Simulation summary

amorphous SiO<sub>2</sub> surface with an OH density of 4.1 nm⁻², etch step (*O)3Si(OH) + HF(g) → (*O)3SiF + H2O(g) (HF replacing OH), Si site, starting Si-O bonds (Å): 1.60, 1.63, 1.64, 1.64, cell 1.45 nm² / r2SCAN+rVV10 (remark: one patch of a glass that a learned potential made; one site of one small amorphous model; the surface is metastable, as it has a lower form) / ΔE<sub>ZPE</sub> for the barrier measured from the adsorbed state -0.05 eV / change in zero-point energy on adsorption, before reaction 0.08 eV
clean MgO(100) surface, etch step CF3I(g) → CF3 (on 2 Mg and 1 O) + I (on 2 Mg), with the surface's Mg-O parted (CF3I breaking its C-I bond), supercell cross-section 1.41 nm² / r2SCAN+rVV10 / zero-point vibrational energy (ZPVE) correction to the barrier height from the adsorbed state -0.04 eV / ZPE correction to the transition-state energy relative to the separated reactants -0.03 eV / vibrational zero-point correction to ΔE<sub>ads</sub> of the unreacted molecule 0.01 eV / zero-point energy correction to the reaction energy relative to the separated reactants 0.05 eV
bare (110) face of rutile TiO<sub>2</sub>, reaction H2S → SH* + H* (dissociative adsorption), periodic surface cell, 1.15 nm² / r2SCAN+rVV10 (remark: sensitive to the slab's thickness) / ZPE(TS) − ZPE(adsorbed state) -0.08 eV / zero-point energy correction to the transition-state energy relative to the separated reactants 0.00 eV / zero-point vibrational contribution to ΔE<sub>ads</sub> in the pre-reaction state 0.07 eV / ZPE correction to the reaction energy, separated reactants → product 0.12 eV
Si(110), with one H on each top Si atom, etch step (*Si)(*SiH)2SiF + HF(g) + H2O(g) → (*Si)(*SiH)SiF2 + *SiH2 + H2O(g) (HF breaking the Si-Si chain bond, with H2O as the proton's relay), 1.25 nm² cell / r2SCAN+rVV10 / zero-point vibrational energy (ZPVE) correction to the barrier height from the adsorbed state -0.10 eV / ZPE correction to the transition-state energy relative to the separated reactants 0.06 eV / zero-point vibrational energy (ZPVE) correction to the coadsorption energy of the two unreacted molecules 0.16 eV / ZPE correction to the reaction energy (separated reactants → separated products) 0.04 eV
(01-12) surface of α-AlF<sub>3</sub> at its pentacoordinate site, ligand transfer F* + SiCl3(CH3) → Cl* + SiFCl2(CH3), which hands Cl to a top Al atom (originally bonded to 5 F), 1.92 nm^2 surface supercell / r2SCAN+rVV10 / ΔE<sub>ZPE</sub> for the barrier measured from the adsorbed state 0.00 eV / zero-point energy correction to the transition-state energy, relative to the separated reactants 0.02 eV / change in zero-point energy on adsorption, before reaction 0.02 eV
beta-ZrF<sub>4</sub> (100), ligand transfer F* + AlCl(CH3)2 → CH3* + AlFCl(CH3), which hands CH3 to a top Zr atom (originally bonded to 6 F; already with 1 CH3 in place of as many F), 1.54 nm^2 surface supercell / r2SCAN+rVV10 / ΔE<sub>ZPE</sub> for the barrier measured from the adsorbed state 0.01 eV / zero-point energy correction to the transition-state energy, relative to the separated reactants 0.04 eV / change in zero-point energy on adsorption, before reaction 0.04 eV
Si0.5Ge0.5(100)-(2×1), with one H on each dimer atom, etch step (*Ge)(*GeH)(*Si)SiH → the surface without it + SiH2(g) (SiH2 leaving, with its neighbour's H), at the Si that starts bonded to H at 1.49, Si at 2.36, Ge at 2.40 and Ge at 2.45 Å, whose 2.40 Å bond breaks, whose 2.36 Å bond breaks, whose 2.45 Å bond breaks, 1.22 nm² cell / r2SCAN+rVV10 (remark: one random arrangement of the alloy; the saddle covers only part of the step) / ZPE correction to E<sub>a</sub> -0.06 eV
hydroxylated monoclinic HfO2(-111), with 2.3 terminal OH and 2.3 bridging OH per nm², reaction O-H* + MoCl5 → O-MoCl4* + HCl (first ligand exchange), 1.31 nm² cell / r2SCAN+rVV10 (remark: other bonds change too) / ZPE(TS) − ZPE(adsorbed state) -0.20 eV / zero-point vibrational contribution to ΔE<sub>ads</sub> in the pre-reaction state 0.08 eV